1. K2Ga2As2O7 (P-31c): HSE06 calculated smallest direct gap 5.37 eV
2. BaTeS3 (P2_1/m, #11): r2SCAN net magnetization 0.0 Bohr magnetons per atom
3. SrBr2F (I4/mmm, #139): r2SCAN+rVV10 with independent particles and HSE06's gap ion-clamped dielectric constant within the independent-particle approximation (IPA) 2.91, Abbe's number 28.0, polarization anisotropy of the absorption onset 0.20 eV, photovoltaic efficiency limit for an absorber thickness of 500 nm 0.3 %, linear absorption coefficient at a wavelength of 589 nm 0.00 per μm
4. Ti2SnC (R3m, #160): PBEsol enthalpy of formation -0.8 eV/atom
5. KAsP2S6 (P2_1, #4): r2SCAN+rVV10 max. k_t² 6.3 %, largest d33 over all crystal orientations 14.5 pC/N, e33,max 0.61 C/m2, largest transverse piezoelectric stress coefficient e31,f of a film clamped in plane 0.34 C/m2, piezoelectric voltage coefficient g33 along the direction of its maximum 116.4 mV m/N, highest thin-film figure of merit for energy harvesting (e31,f²/ε) 1.4 GPa
6. CsP5 (Imm2, #44): HSE06 calculated VBM–CBM gap 2.5 eV
7. TlLaCd2Se4 (P-3m1, #164): r2SCAN+rVV10 ρ 6.08 g/cm³, energy above the convex hull of competing phases 43 meV per atom, E_coh 3.65 eV/atom
8. RbTlO2 (R-3m, #166), carriers: electrons: full matrix elements in PBEsol, on HSE06's bands electron mobility calculated with full electron–phonon matrix elements 180 cm2/V·s
9. KGaS2 (I-42d, #122), gap: HSE06, wavelength: 1064, thickness: 500: PBE with independent particles and HSE06's gap, at long wavelengths independent-particle refractive index in the long-wavelength limit 2.12, static birefringence Δn (IPA) 0.108
10. MnF4 (Pna2_1, #33), temperature: 300: Boltzmann equation in r2SCAN+U (remark: without scattering by spins) average κ_lat (r2SCAN+U, 300 K) 0.45 W m⁻¹ K⁻¹, lattice thermal conductivity along the least conductive direction at room temperature (BTE, r2SCAN+U) 0.37 W m⁻¹ K⁻¹
11. ScTi2B4C (R-3m, #166): r2SCAN volume per atom 9 Å3/atom
12. BaHfTeSe2 (Pnma, #62): r2SCAN+rVV10 (remark: without LO-TO splitting) highest optical phonon frequency at Γ 245 cm-1
13. KAsS2 (Cc, #9): r2SCAN+rVV10 net magnetization 0.0 Bohr magnetons per atom
14. Cs2In2Sb2O7 (P-3m1, #164): r2SCAN+rVV10 net magnetization 0.0 Bohr magnetons per atom
15. LaPd2Al3 (P6/mmm, #191): r2SCAN+rVV10 enthalpy of formation -0.9 eV/atom
16. Li3AuSe2 (Ibam, #72): a calculation of effective masses (r2SCAN on HSE06's structure, without spin-orbit coupling) minimum eigenvalue of the hole effective-mass tensor 0.63 m_e, mh* along the heaviest direction 0.92 m_e, separation ΔE between the top valence band and the next lower band at the hole band edge 0.31 eV, closest approach in energy of the next band to the lowest conduction band in the vicinity of the CBM 0.38 eV, minimum splitting between the top two valence bands near the VBM 0.25 eV
17. RbSbF4 (P2_1/m, #11): HSE06 volume per atom 21 Å3/atom
18. Rb2W4O13 (P6, #168): r2SCAN (remark: without LO-TO splitting) highest optical phonon frequency at Γ 990 cm-1
19. ReNi4 (I4/m): PBE, from the Fermi surface direction-averaged plasma frequency 2.89 eV
20. Y3Ir3SiP2 (P-62m, #189): phonons alone in PBEsol, at 300 K electron λ_mfp(300 K) 6.1 nm
21. LiRe2Al4 (I4/mmm, #139): PBEsol net magnetization 0.0 Bohr magnetons per atom
22. ZrSiPo (P4/nmm, #129): rev-vdW-DF2 enthalpy of formation -0.6 eV/atom
23. KTl2 (P63/mmc): r2SCAN calculated VBM–CBM gap 0.0 eV
24. YScRu4B4 (F222, #22): r2SCAN volume per atom 14 Å3/atom
25. Sc3BeC4 (Immm, #71): PBEsol enthalpy of formation -0.5 eV/atom
26. LaCuZn4 (P-6m2, #187): r2SCAN ρ 7.41 g/cm³, energy above the convex hull of competing phases 0 meV per atom, E_coh 2.62 eV/atom, electronic density of states at the Fermi level N(EF) 0.41 per eV per atom
27. Sr3(SeO3)2Cl2 (C2, #5): r2SCAN ρ 4.00 g/cm³, energy above the convex hull of competing phases -27 meV per atom, E_coh 4.58 eV/atom
28. KNb3S6 (P-3m1, #164): r2SCAN, from the Fermi surface direction-averaged plasma frequency 2.11 eV
29. Ti3Mo2Si3C (C222_1, #20): r2SCAN ρ 5.93 g/cm³, energy above the convex hull of competing phases 44 meV per atom, E_coh 5.93 eV/atom, electronic density of states at the Fermi level N(EF) 0.59 per eV per atom
30. Pt3CuAl8 (P4/mmm, #123): r2SCAN volume per atom 17 Å3/atom
31. NbAs7O13 (R3m, #160): r2SCAN+D4 enthalpy of formation -1.5 eV/atom
32. SrAl2Te4 (I422, #97): r2SCAN+rVV10 enthalpy of formation -1.0 eV/atom